Simulation summary

We ran PET-OMat-S (machine-learned potential) on rhombohedral La3Ga6Si5Ge (space group R3) and found that its cell volume per atom is 22.3 A^3/atom.
When the (001) surface of Mg5Ga2 (space group C2/c) (11.3 Å film) is calculated with r2SCAN (remark: doubtful: it includes the strain energy of another functional's geometry), the surface formation energy is 0.83 J m-2.